TlCoCrSe3 (space group #11)
functional: hybrid DFT (HSE06)
calculated band gap: 0.88 eV

TlAlS2 (space group C2/c)
functional: r2SCAN+rVV10
elastic constant (C11): 58.5 GPa
elastic constant (C12): 34.2 GPa
elastic constant (C13): 28.2 GPa
elastic constant (C22): 58.3 GPa
elastic constant (C23): 28.1 GPa
elastic constant (C33): 62.1 GPa

Sr2CaLaSe4 (space group #10)
functional: r2SCAN+rVV10
daylight through a 10 nm film: 93 %
width of hyperbolic range: 0.00 eV
mean interband ε2 from 800 to 2500 nm: 0.70

Zr3NiIr2In2Al (space group Amm2)
functional: DFT (r2SCAN)
permittivity at 633 nm (ε1): 5.3
permittivity at 633 nm (ε2): 23

Mg4RhCu (space group #123)
functional: DFT (r2SCAN)
formation energy: -0.24 eV per atom

CuRhS2 (space group P21/m)
functional: DFT (r2SCAN)
electron mass (at 6° from the normal to the ab plane): 0.32 m_e
electron mass (along b): 0.37 m_e
electron mass (at 6° from a): 0.45 m_e

CsIr(SO4)2 (space group #12)
functional: DFT (r2SCAN)
calculated band gap: 2.20 eV

La4Pd2Cu5 (space group #10)
functional: DFT (r2SCAN)
states at the Fermi level per eV per atom of its element (La 5d): 1.02
states at the Fermi level per eV per atom of its element (La 4f): 0.099
states at the Fermi level per eV per atom of its element (Pd 4d): 0.13
states at the Fermi level per eV per atom of its element (Cu 3d): 0.075

Cs2Sr2BiSb (space group #99)
functional: r2SCAN+rVV10
volume: 48.1 Å³ per atom

BaV3(BO3)4 (space group P1)
functional: r2SCAN+U
elastic constant (C45): 9.7 GPa
elastic constant (C46): -2.2 GPa
elastic constant (C56): -6.7 GPa

BaCaSn2O6 (space group #26)
functional: DFT (r2SCAN)
distance to the next valence band: 0.00 eV

TiPt14Cu (space group #123)
functional: DFT (r2SCAN)
unscreened plasma energy of free electrons: 4.75 eV
least unscreened plasma energy over polarisations: 4.25 eV
plasmonic quality −ε1/ε2 at 633 nm: 0.74
sunlight absorbed by an opaque piece: 25 %
daylight through a 10 nm film: 15 %
width of hyperbolic range: 0.00 eV

La3Pd2Cu3 (space group #63)
functional: DFT (r2SCAN)
mean Bader basin volume (La): 23.5 Å³
mean Bader basin volume (Pd): 24.5 Å³
mean Bader basin volume (Cu): 20.6 Å³

ZnIn2SnO6 (space group #146)
functional: r2SCAN shifted to the HSE06 gap
refractive index at 589 nm (across c): 2.06
refractive index at 589 nm (along c): 2.01

Pd5Zn2Si (space group #55)
functional: DFT (r2SCAN)
remark: metallic, and in good metals electrons carry most of the heat
bulk over shear modulus: 2.95
longitudinal sound speed: 4.89 km/s
transverse sound speed: 2.36 km/s
mean sound speed: 2.66 km/s
Debye temperature: 328 K
minimum lattice thermal conductivity: 0.92 W/(m K)

LiMnHfS4 (space group #74)
functional: DFT (r2SCAN)
distance to the next valence band of its spin: 0.28 eV